DFT results

| formula | symmetry | theory | formation enthalpy [eV per atom] |
|---|---|---|---|
| trigonal GaZn2Ni2 | P-3m1 | r²SCAN | -0.2 |
| orthorhombic ReWB4 | Pmmn | r²SCAN | -0.4 |